Calculated properties

| Formula | Theory | Work of interfacial separation [J m-2] | Minimum distance across the interface d$_{min}$ [Å] | Junction contact potential [eV] |
|---|---|---|---|---|
| Al(111)/Tc(0001), lattice match 2 | r2SCAN+rVV10 | 4.06 | 2.47 | -0.629 |